Calculated properties

RbLiSO₄ (#173) was studied in r2SCAN meta-GGA, where its effective mass of electrons equals 0.57 m₀. LaMn2NbO6 (Pc) was studied in r2SCAN meta-GGA, where its magnetic moment per atom equals 0.0 μ_B/atom. YSc₃Al₄N₈ (#166) was studied in DFT (PBE), where its V/N equals 10 Å^3/atom. Within DFT (PBE), PbAl₂HfO₆ (#123) (remark: doubtful) is found to have a hole eff. mass (directional harmonic avg.) of 2.496 m₀. Within rev-vdW-DF2, WCrSe₄ (#187) ([11̄00], [0001] shear strain component = +4.5%) is found to have a mean NN distance of 2.486 Å, a minimum distance from Cr to its nearest neighbors of 2.436 Å and a largest Cr–ligand distance in the first coordination shell of 2.443 Å. Within PBE+D3(BJ), Nb₂SSeTe₂ (#156) is found to have a formation energy per atom of -0.7 eV/atom. Within DFT (PBEsol), SbGaN₂ (#156) is found to have a V/N of 16 Å^3/atom. Within DFT (PBEsol), FeCoB₂ (#119) (uniaxially strained by +1% along [100]) is found to have a density of states N(E) averaged over approximately E_F ± 0.2 eV of 0.567 states/eV per atom, a spin polarisation in the vicinity of the Fermi level of -44.05 %, a maximum local spin moment of 1.497 μ_B, a total energy per atom referenced to zero strain of 0.774 meV per atom and an applied uniaxial stress (σ > 0 for tension) of 3.154 GPa. Mn2CuAgIn8 (P422) was studied in revTPSS, where its magnetic moment per atom equals 0.0 μ_B/atom. Within DFT (PBEsol), TaVN2 (P-6) (remark: doubtful) is found to have a density of states N(E) averaged over approximately E_F ± 0.4 eV of 0.238 states/eV per atom. Pb₄As₂S₅Te₂ (#166) was studied in r2SCAN+rVV10, where its effective mass of electrons equals 0.20 m₀. Al₄NPSb₂ (#160) (P = 1 GPa) was studied in PET-OMat-S (machine-learned potential), where its V/N equals 22 Å^3/atom.